Calculated properties

formula, space group, case, theory, remark, result, experimental value
LaGa2Cu3O6, C2/m, -, r2SCAN-L, doubtful: it includes the strain energy of another functional's geometry, E_f -1.72 eV per atom, -
Pt2ZnGa2, P-3m1, -, MACE-MPA-0 (machine-learned potential), -, C44 41.65 GPa; ν (Hill average) 0.355; polycrystalline longitudinal sound velocity 3.990 km/s; shear sound speed (polycrystalline) 1.891 km/s; Debye temperature ΘD from the average sound velocity 247.7 K, -
Ba2AgAu4As3, P-4m2, -, mBEEF, doubtful: it includes the strain energy of another functional's geometry, E_f -0.65 eV per atom, -
Cs2CdS2, Ibam, +1.6% biaxial strain in the (010) plane, MS1, -, computed Eg^dir 2.761 eV, -
cesium nitrate, Pmmn, -, SevenNet-l3i5 (machine-learned potential), -, E_f -1.02 eV per atom, CsNO3 (P31): formation enthalpy = -506 kJ/mol (298 K)
Sr3S2Se, P-3m1, -, LDA, -, conduction-band effective mass 0.38 m_e, -
strontium scandate, Ama2, -0.5% biaxial strain in the (010) plane, r2SCAN, without LO-TO splitting, ω_max(Γ) 739 cm⁻¹, -
InGaAlN3, P3m1, -, PBEsol, -, Voigt–Reuss–Hill shear modulus 82.01 GPa; Young's modulus (Voigt–Reuss–Hill average) 211.6 GPa; C11 297.9 GPa; C12 105.7 GPa; C13 87.40 GPa, -
CeFe2Si2, I4/mmm, -, MGGAC, -, D(E) averaged from about 0.2 eV below to about 0.2 eV above EF 0.947 states/eV per atom, -
In3Ga5P2As6, R3m, -0.8% biaxial strain in the (0001) plane, r2SCAN, -, lattice parameter a 4.051 Å; lattice parameter c 80.78 Å; density ρ 5.227 g/cc; ⟨dNN⟩ 2.466 Å; minimum distance from In to its nearest neighbors 2.553 Å; d_max from In to its first coordination shell 2.635 Å, -
W2Ag, Fmmm, -, LDA (VWN), -, D(E) averaged from about 0.2 eV below to about 0.2 eV above EF 0.726 states/eV per atom; ⟨vF⟩ 5.035 10⁵ m/s, -
BeZn2STe2, P6_3mc, -, PBEsol, -, C13 32.97 GPa; C33 131.7 GPa; C44 23.55 GPa; ν (Hill average) 0.287; polycrystalline longitudinal sound velocity 4.405 km/s; shear sound speed (polycrystalline) 2.408 km/s, -
Zr4GaZnC2, P-6m2, -, HSE06, -, E_f -0.75 eV per atom, -
Sr5Se4Te, Immm, +1.2% uniaxial strain along [001], optB88-vdW, -, mean atomic volume 32.2 Å³ per atom, -
BaCaPbBi, Pmmm, -, PET-OMAD-S (machine-learned potential), without LO-TO splitting, ω_max(Γ) 138 cm⁻¹, -
MgLu3O, Pmmm, -, HSE06, -, computed energy band gap 0.00 eV, -
Ba2IBr3, P-4m2, -, MACE-MPA-0 (machine-learned potential), -, E_f -2.27 eV per atom, -
Ca2CN2O, R-3m, -, r2SCAN, -, conduction-band effective mass 0.79 m_e, -
ZrRu2Sn, Fm-3m, -, r2SCAN, -, mean atomic volume 16.6 Å³ per atom, -
Ti2RuRh, Fm-3m, -, SCAN, -, computed energy band gap 0.00 eV, -
Ti2MnRu, Fm-3m, -, PBEsol, -, mean atomic volume 13.5 Å³ per atom, -
YHBrI, P6_3mc, -1% uniaxial strain along [0001], r2SCAN+D3(BJ), -, computed Eg^dir 3.708 eV, -
Cd3GeI8, R-3m, -0.5% biaxial strain in the (0001) plane, HISS, -, computed Eg^dir 3.478 eV, -
Sc3Co, P6_3/mmc, -, PET-OMat-S (machine-learned potential), -, E_f -0.01 eV per atom, -
Tl2SCl4IBr, I4mm, -, MACE-MPA-0 (machine-learned potential), -, mean atomic volume 32.0 Å³ per atom, -
SrMg2Au, Cmcm, -, r2SCAN, -, D(E) averaged from about 0.2 eV below to about 0.2 eV above EF 0.542 states/eV per atom; Voigt–Reuss–Hill shear modulus 22.33 GPa; Young's modulus (Voigt–Reuss–Hill average) 56.05 GPa; ν (Hill average) 0.255; polycrystalline longitudinal sound velocity 3.586 km/s; shear sound speed (polycrystalline) 2.057 km/s, -
rock-salt strontia, -, "+1.6% biaxial strain in the (001) plane, other dimensions held", rigid-ion Morse (force field), -, E_strain 5.060 meV per atom; mean in-plane normal stress in the tension-positive convention 2.829 GPa, -
xenon, P6_3/mmc, at 4.5 GPa, LDA, without LO-TO splitting, ω_max(Γ) 106 cm⁻¹, -
magnesium germanium phosphide, P-4m2, -1.5% uniaxial strain along [100], r2SCAN, without LO-TO splitting, ω_max(Γ) 397 cm⁻¹, -
MnGa, Pm-3m, -, r2SCAN+rVV10, -, total magnetic moment per atom 1.72 μB/atom, -
Ca2Ir, Fm-3m, -, PBEsol, without LO-TO splitting, ω_max(Γ) 212 cm⁻¹, -
Pt3Al, Pm-3m, -, LDA, -, computed energy band gap 0.00 eV, -